Calculated properties

When phosphorus trapped by the nickel vacancy in Ni2Si in Pnma, orthorhombic (the lowest of the inequivalent Ni sites, P next to 8 Ni, one Si atom moved from its own site to a site of Ni) is calculated with DFT-r2SCAN (remark: not checked against measurements; the lowest interstitial has a host atom off its site, which may take a high barrier to reach; in the undisturbed crystal it would dissolve less, bind to vacancies more strongly and perhaps move faster; includes the vacancy's move to another kind of site), the Eb of interstitial P to the vacancy (no ZPE, Eb > 0 for attraction) is 2.44 eV and the Eb of interstitial P to the vacancy (with ZPE, Eb > 0 for attraction) is 2.45 eV.